First-principles data

| Formula | Functional | Binding energy per unit area [meV/Å²] | d_interlayer [Å] | Interface dipole Δ [eV] |
|---|---|---|---|---|
| Ca(OH)2 on In2Se3-tet | r2SCAN+rVV10 | 10.9 | 2.44 | -0.109 |